Task: estimate the r²SCAN+SOC result for PbSe2Sn [P4/mmm, #123] (remark: doubtful: the cell and its end members may not have kept one structure).
Answer: mixing enthalpy with respect to Fm-3m SnSe and Fm-3m PbSe 5.126 meV per atom

Task: estimate the WC result for Pb3Se4Sn [Pm-3m, #221] (remark: doubtful: it includes the strain energy of another functional's geometry).
Answer: mixing enthalpy with respect to Fm-3m SnSe and Fm-3m PbSe 3.916 meV per atom